Computed values

Task: estimate the r²SCAN ΔSCF result for a Ga atom (neighbours O at 1.83, 1.83, 1.85 and 1.92 Å; nearest metal Zn at 3.02 Å) in amorphous InGaZnO4 of low density (5.24 g/cm³) (defect-free, quenched sample 6) (remark: not checked against measurements; a learned potential made the glass).
Answer: Ga 2p core-level shift (CLS) from the mean Ga binding energy in the pristine film -0.16 eV